{"formula": "Mg2Pt9Sb", "sg": "P4/mmm", "case": "lithium substitutional on magnesium, site fraction 1/8", "xc": "DFT-HSE06", "density of states within about 0.4 eV of the Fermi level [states/eV per atom]": 0.479}
{"formula": "TiNiCuZn", "sg": "F-43m", "xc": "DFT-r2SCAN", "density of states within about 0.4 eV of the Fermi level [states/eV per atom]": 0.675}
{"formula": "Ge4Si11C", "sg": "Pm", "case": "neutral missing silicon atom (site 3 of 11), supercell of 32 atoms", "xc": "r2SCAN+D3(BJ)", "density of states within about 0.4 eV of the Fermi level [states/eV per atom]": 0.087}
{"formula": "ZrTa2AlC2", "sg": "P63/mmc", "case": "neutral Al vacancy, 48-atom cell", "xc": "r2SCAN+D3(BJ)-ATM", "remark": "doubtful: the average over energy may be far from the value at the Fermi level itself, and can even change the other way", "density of states within about 0.4 eV of the Fermi level [states/eV per atom]": 0.318}
{"formula": "Pd4Cu3Sn2", "sg": "C2/m", "xc": "DFT-PBEsol", "density of states within about 0.4 eV of the Fermi level [states/eV per atom]": 0.333}
{"formula": "Ga3Al3NAs5", "sg": "Pm", "case": "neutral missing arsenic atom (site 4 of 5), supercell of 24 atoms", "xc": "DFT-PBEsol", "density of states within about 0.4 eV of the Fermi level [states/eV per atom]": 0.126}
{"formula": "La3Pt4Ge2Si2", "sg": "Immm", "case": "neutral lanthanum self-interstitial, supercell of 33 atoms", "xc": "DFT-r2SCAN", "density of states within about 0.4 eV of the Fermi level [states/eV per atom]": 0.552}
{"formula": "TiBi2", "sg": "Fddd", "xc": "DFT (LDA)", "density of states within about 0.4 eV of the Fermi level [states/eV per atom]": 0.557}
{"formula": "Sn4GeSi7", "sg": "P1", "case": "bismuth substitutional on tin (site 2 of 4), site fraction 1/12", "xc": "DFT-HSE06", "density of states within about 0.4 eV of the Fermi level [states/eV per atom]": 0.124}
{"formula": "Sr2Pd4Zn5", "sg": "Fmmm", "xc": "DFT (LDA)", "density of states within about 0.4 eV of the Fermi level [states/eV per atom]": 0.355}
{"formula": "InCuGa2O4", "sg": "C2/m", "case": "neutral In vacancy, 32-atom cell", "xc": "DFT-HSE06", "density of states within about 0.4 eV of the Fermi level [states/eV per atom]": 0.071}
{"formula": "Fe6BGe2", "sg": "P-62m", "case": "neutral missing germanium atom, supercell of 27 atoms", "xc": "DFT-HSE06", "density of states within about 0.4 eV of the Fermi level [states/eV per atom]": 0.315, "spin polarisation near the Fermi level [%]": -51.83, "net spin moment of the cell [μB]": 46.03, "largest spin moment on one atom [μB]": 2.956}